Computed values

[DFT-r2SCAN] ScTiSn (I4/mmm), (001) surface: surface energy σ = 0.82 J/m2
[r2SCAN+U] Mo15O48SbY16(112) (P-1, #2): surface energy σ = 1.48 J/m2
[r2SCAN+rVV10] Au3Bi5Cs2(100) (Ibam, #72): surface energy σ = 0.43 J/m2
[DFT-r2SCAN] CaP2Sr2(013) (Pnma, #62): surface energy σ = 0.60 J/m2
[r2SCAN+rVV10] Cu2Ta3(112) (I4/mmm, #139): surface energy σ = 2.87 J/m2
[DFT-r2SCAN] Ba3CaNb2O9 (P-3m1), (01-12) surface: surface energy σ = 0.83 J/m2
[DFT-r2SCAN] Ti3GeC (Cmcm), (010) surface: surface energy σ = 2.06 J/m2
[DFT-r2SCAN] Al14Ca12O33(100) (I-4, #82): surface energy σ = 1.17 J/m2
[DFT-r2SCAN] CdN2Ti3(10-12) (P6_3/mmc, #194): surface energy σ = 1.86 J/m2
[r2SCAN+rVV10] AlInSe4Zn(102) (I-4, #82): surface energy σ = 0.69 J/m2
[DFT-r2SCAN] Be8Cd15O24Ta(010) (P1, #1): surface energy σ = 0.70 J/m2
[DFT-r2SCAN] CaSc16Al47 (I4/mmm), (213) surface (remark: perhaps lowered by a distortion): surface energy σ = 1.50 J/m2
[DFT-r2SCAN] Pr3Si2(201) (P4/mbm, #127): surface energy σ = 1.00 J/m2
[r2SCAN+rVV10] ordered GaSb0.75As0.25(310) (P-43m, #215): surface energy σ = 0.78 J/m2
[DFT-r2SCAN] antiperovskite Co3NZn(100): surface energy σ = 1.82 J/m2
[r2SCAN+rVV10] F5TeTl(001) (Pnma, #62): surface energy σ = 0.24 J/m2
[DFT-r2SCAN] AlCu2InTe4(100) (I-4, #82): surface energy σ = 0.61 J/m2
[r2SCAN+rVV10] GeC6P2H18Cl4 (P21/c), (100) surface: surface energy σ = 0.12 J/m2
[DFT-r2SCAN] O4SnSr2(010) (Cmce, #64): surface energy σ = 0.81 J/m2
[DFT-r2SCAN] YbSi3 (I4/mmm), (301) surface: surface energy σ = 1.07 J/m2
[DFT-r2SCAN] Li2BaPt3 (P6/mmm), (20-21) surface: surface energy σ = 1.05 J/m2
[DFT-r2SCAN] B3CsO5(100) (P2_12_12_1, #19) (remark: perhaps lowered by a distortion): surface energy σ = 0.47 J/m2
[r2SCAN+rVV10] Ir2O6Sn(101) (C2/m, #12): surface energy σ = 1.92 J/m2
[DFT (LDA)] Ba5Ta4O15 (P-3m1), (10-10) surface: surface energy σ = 1.25 J/m2